Calculations on the (11-20) surface of V3Ru4Zn (R-3m) (10.5 Å film) with r²SCAN+SOC yield a density of states within about 0.2 eV of the Fermi level of 0.649 states/eV per atom. With GGA-PBEsol, we obtain for CsKPdH4 (I-4m2) an elastic constant C33 of 28.63 GPa, an elastic constant C44 of 5.04 GPa, a Poisson's ratio (Hill average) of 0.333, a longitudinal speed of sound in a polycrystal of 2.564 km/s, a transverse speed of sound in a polycrystal of 1.283 km/s and an elastic Debye temperature of 154.4 K. With GGA-PBEsol, we obtain for La4PdAg3 (P4/mmm) an energy of formation of -0.34 eV/atom. Calculations on K2MnI6 (Fm-3m) with r²SCAN yield a largest spin moment on one atom of 3.749 μB. Calculations on a neutral Sn-on-Pd antisite defect (SnPd) (site 1 of 4) in Pd9AuSn2 (P4/mmm) (24-atom cell) with GGA-PBEsol yield a density of states within about 0.4 eV of the Fermi level of 0.571 states/eV per atom. With HLE17, we obtain for BaHOBr(010) surface (Pnma) (6.5 Å film) an ionization energy of 7.14 eV. With MACE-MPA-0 (machine-learned potential), we obtain for a neutral W vacancy (site 3 of 4) in TaW4MoN6 (P3m1) (48-atom cell, from the pure elements) a defect formation energy of 0.79 eV. With vdW-DF3-opt2, we obtain for MgPb2SSe2(100) surface (Imm2) (10.2 Å film) an ionization energy of 4.36 eV.